Calculated properties

## cubic Zn3PbSe4 (space group Pm-3m)
r2SCAN+SOC results
remark: doubtful: the cell and its end members may not have kept one structure
energy relative to the composition-weighted average of PbSe and ZnSe in their Fm-3m forms: 137.1 meV per atom

## ZnPb3Se4 (space group Pm-3m)
DFT (LDA) results
remark: doubtful: the cell and its end members may not have kept one structure
energy relative to the composition-weighted average of PbSe and ZnSe in their Fm-3m forms: 103.0 meV per atom